amorphous gallium zinc oxide with an atomic Ga:Zn ratio of 5:1, O atom (bonded to 1 Ga and 2 Zn at 1.82 to 2.01 Å), defect-free, quenched sample 6 by LAK on r2SCAN geometries (remark: such values missed their lab check; a learned potential made the glass) → quadrupole coupling C_Q of ¹⁷O 4.96 MHz
amorphous In-Ga oxide (In:Ga = 1:5), O atom (bonded to 2 In and 2 Ga; 2.49 Å from the defect) at an O vacancy (charge 0; the missing O was bonded to 4 Ga; nearest metals Ga at 1.5 Å, Ga at 2.0 Å, Ga at 2.3 Å, Ga at 2.4 Å and Ga at 3.3 Å) by r2SCAN (remark: such values missed their lab check; a learned potential made the glass) → quadrupole coupling C_Q of ¹⁷O -3.28 MHz, field-gradient asymmetry η 0.84
amorphous indium zinc oxide with an atomic In:Zn ratio of 1:5, O atom (bonded to 4 Zn; 2.67 Å from the defect) at an O vacancy (charge 0; the missing O was bonded to 1 In and 3 Zn; nearest metals In at 2.1 Å, Zn at 2.2 Å, Zn at 2.5 Å, Zn at 2.7 Å and Zn at 3.1 Å) by r2SCAN (remark: such values missed their lab check; a learned potential made the glass; it may ionize in a larger cell) → quadrupole coupling C_Q of ¹⁷O -2.10 MHz, field-gradient asymmetry η 0.47
amorphous 2:3:1 indium-gallium-zinc oxide, O atom (bonded to 1 In, 1 Ga and 1 Zn; 2.99 Å from the defect) at an O vacancy holding one H (charge +1; as H on metal; the missing O was bonded to 2 In, 1 Ga and 1 Zn; nearest metals Ga at 2.1 Å, In at 2.2 Å, Zn at 2.3 Å, In at 2.9 Å and Ga at 3.5 Å) by LAK on r2SCAN geometries (remark: such values missed their lab check; a learned potential made the glass) → quadrupole coupling C_Q of ¹⁷O 3.86 MHz
amorphous 4:1:1 indium-gallium-zinc oxide, O atom (bonded to 1 In and 2 Zn; 2.92 Å from the defect) at an O vacancy (charge +2; the missing O was bonded to 2 In and 1 Ga; nearest metals In at 2.3 Å, Ga at 2.6 Å, In at 2.8 Å, Zn at 3.0 Å and In at 3.8 Å) by HSE06 on r2SCAN geometries (remark: such values missed their lab check; a learned potential made the glass) → quadrupole coupling C_Q of ¹⁷O 5.02 MHz
amorphous 3:1:1 indium-gallium-zinc oxide, O atom (bonded to 2 In and 1 Zn at 1.89 to 2.09 Å), defect-free, quenched sample 8 by r2SCAN with semicore states (remark: such values missed their lab check; a learned potential made the glass) → quadrupole coupling C_Q of ¹⁷O 4.51 MHz
amorphous In-Ga oxide (In:Ga = 1:2), O atom (bonded to 2 In and 1 Ga; 2.60 Å from the defect) at an O vacancy (charge +2; the missing O was bonded to 2 In and 1 Ga; nearest metals Ga at 2.0 Å, In at 2.1 Å, In at 2.5 Å, In at 3.0 Å and In at 3.2 Å) by LAK on r2SCAN geometries (remark: such values missed their lab check; a learned potential made the glass) → quadrupole coupling C_Q of ¹⁷O 4.26 MHz
amorphous 2:1:2 indium-gallium-zinc oxide, O atom (bonded to 2 In and 1 Ga at 1.83 to 2.15 Å) (the higher in coupling of 2 such), defect-free, quenched sample 7 by r2SCAN with semicore states (remark: such values missed their lab check; a learned potential made the glass) → quadrupole coupling C_Q of ¹⁷O 5.65 MHz
amorphous In-Zn oxide (In:Zn = 2:1), O atom (bonded to 4 In; 2.66 Å from the defect) at an O vacancy holding one H (charge +1; as H on metal; the missing O was bonded to 3 In; nearest metals In at 2.1 Å, In at 2.2 Å, In at 2.5 Å, Zn at 3.1 Å and Zn at 3.1 Å) by r2SCAN (remark: such values missed their lab check; a learned potential made the glass) → quadrupole coupling C_Q of ¹⁷O 1.27 MHz, field-gradient asymmetry η 0.63
amorphous gallium zinc oxide with an atomic Ga:Zn ratio of 1:5, O atom (bonded to 1 Ga and 2 Zn; 2.87 Å from the defect) at an O vacancy (charge +2; the missing O was bonded to 2 Ga and 1 Zn; nearest metals Ga at 2.1 Å, Zn at 2.6 Å, Zn at 3.0 Å, Ga at 3.3 Å and Zn at 3.4 Å) by HSE06 on r2SCAN geometries (remark: such values missed their lab check; a learned potential made the glass) → quadrupole coupling C_Q of ¹⁷O 5.84 MHz
amorphous 1:1:2 indium-gallium-zinc oxide, O atom (of a hydroxyl; neighbours Zn at 2.10 Å (which has 4 O), Zn at 2.13 Å (4 O), In at 2.19 Å (5 O); H at 0.989 Å; 0.99 Å from the defect) at interstitial H (charge -1; as a hydroxyl; nearest metals Zn at 2.5 Å, Zn at 2.6 Å, Ga at 2.7 Å, In at 2.9 Å and Zn at 3.0 Å) by HSE06 on r2SCAN geometries (remark: such values missed their lab check; a learned potential made the glass; metals trap two of the electrons, and in HSE06 such forms are almost never as stable as charge +1; includes a lasting rearrangement of the glass) → quadrupole coupling C_Q of ¹⁷O -5.15 MHz, field-gradient asymmetry η 0.46
amorphous gallium zinc oxide with an atomic Ga:Zn ratio of 2:1, O atom (bonded to 3 Ga at 1.86 to 1.91 Å), defect-free, quenched sample 7 by r2SCAN with semicore states (remark: such values missed their lab check; a learned potential made the glass) → quadrupole coupling C_Q of ¹⁷O 5.05 MHz